Calculated properties

When a nanosheet of triclinic Zr₃Se₂S₄ [#2] (2L) is calculated with PBE+D3(BJ), the electron affinity is 5.33 eV.
We ran PBE on AlGa7N8 [F-43m] and found that its density is 5.599 g/cm³, its mean distance to the nearest neighbour is 1.948 Å, its lattice constant a is 9.061 Å, its mean distance from Al to its 4 nearest neighbours is 1.918 Å and its mean distance from Ga to its 4 nearest neighbours is 1.968 Å.
We ran PBEsol on gallium on the zinc site in B32 ZnLi (on 1 of 16 sublattice sites) (remark: doubtful: it includes the strain energy of another functional's geometry) and found that its substitution energy is -0.40 eV.
When the (110) surface of rutile ZnF2 [P42/mnm] (13.6 Å film) is calculated with PBEsol+D3, the ionization potential is 8.16 eV.
We ran PBEsol on Pt2Cu3 [R-3m] and found that its calculated band gap is 0.00 eV.
We ran PBEsol on a neutral titanium-site vacancy (next to 2 Ir, 4 Ni and 5 Si) in monoclinic Ni₃IrTi₄Si₄ [#6] (relative to the pure elements, supercell of 24 atoms) and found that its defect formation energy is 3.91 eV.
When tellurium on the selenium site in hexagonal TaSe₂ (tantalum diselenide) [#194] (on 1 of 16 sublattice sites) is calculated with PBE+D3(BJ), the substitution energy is 0.78 eV.
When a neutral zirconium-on-titanium antisite defect in orthorhombic ZrTiO₄ (zirconium titanate) [#30] (supercell of 24 atoms) is calculated with PBE, the largest shift of a host atom is 0.147 Å.